First-principles data

We ran r2SCAN+U on CaMn4O8 (space group P-1) and found that its bulk modulus B is 96 GPa.
When the (112) surface of Th2Hg3Sn3 (space group Pmmm) is calculated with DFT-r2SCAN, the work function Φ is 3.9 eV.
When Y5Zn2Sb (space group I4/mcm) is calculated with DFT-r2SCAN, the shear modulus of elasticity is 35 GPa and the Young's modulus is 89 GPa.
When CsPt2Se3 (space group R-3m) (temperature: 300, mass of: Cs, mass: 39.1) is calculated with Boltzmann equation in the hybrid HSE06, with Cs's mass set to 39.1, the average κL at room temperature (HSE06 BTE, one element's mass modified) is 2.70 W m⁻¹ K⁻¹, the lattice thermal conductivity along the most conductive direction at room temperature from the Boltzmann transport equation (HSE06, atomic mass of one element changed) is 3.81 W m⁻¹ K⁻¹, the lattice thermal conductivity along the least conductive direction at room temperature (BTE, HSE06, atomic mass of one element changed) is 0.48 W m⁻¹ K⁻¹, the ratio of maximum to minimum directional lattice thermal conductivity at room temperature from the Boltzmann transport equation with HSE06 and a modified atomic mass for one element is 7.95, the average isotopically pure lattice thermal conductivity at room temperature (BTE, HSE06, atomic mass of one element changed) is 2.78 W m⁻¹ K⁻¹ and the mean relative phonon linewidth at room temperature (BTE, HSE06, one element's mass changed) is 1.14 %.
When the (201) facet of BaPtSi (space group P2_13) is calculated with DFT-r2SCAN, the specific surface energy is 1.0 J/m2.
When Na2Cu5Si4O14 (space group P-1) is calculated with r2SCAN+U, with HSE06's ε∞, the static k value is 6.
When ordered Mg2In2.5Al0.5 (space group P4/m) is calculated with DFT-r2SCAN, the √⟨v_F²⟩ is 11.84 10⁵ m/s, the plasma energy along the a direction is 7.80 eV, the plasma frequency along the b axis is 7.80 eV and the plasma energy along the c direction is 7.80 eV.
When ordered Ga0.5Al0.5As0.5P0.5 (space group Cc) is calculated with DFT-r2SCAN, the atomic volume is 22 A^3/atom.
We ran Eliashberg theory (on r2SCAN's linear response, with PBEsol's spin-orbit correction) on TiW3P4 (space group P-6m2) (spin-orbit: if heavy) and found that its superconducting Tc within the isotropic approximation to Eliashberg theory is 0.0 K, its anisotropic Eliashberg Tc (r2SCAN, with any spin-orbit correction) is 0.0 K, its electron-phonon coupling strength is 0.21, its ω_log (r2SCAN, with any SOC correction) is 25.2 meV, its Sommerfeld coefficient γ (r2SCAN, SOC-corrected where applicable) is 7.23 mJ/(mol K²) and its λ⟨ω²⟩ (r2SCAN, with any SOC correction) is 231 meV².
When RuGa2 (space group Fddd) is calculated with DD-r2SCANH with spin-orbit coupling, the computed VBM–CBM gap is 0.4 eV. Experimentally, RuGa2 (Fddd) has an optical gap of 0.85 eV (300 K, direct).
We ran r2SCAN+rVV10 on sinoite (disilicon dinitride oxide) and found that its computed VBM–CBM gap is 5.6 eV.
We ran r2SCAN+U on CrVO3 (space group R3c) and found that its phonon mean free path at 50% cumulative lattice thermal conductivity at room temperature (BTE, r2SCAN+U) is 62.9 nm, its Γ_4ph/Γ_total of heat-carrying phonons at room temperature (r2SCAN+U, BTE) is 2.0 % and its proportion of r2SCAN+U κ_lat remaining with grain-boundary scattering in 50 nm grains at room temperature is 44.8 %.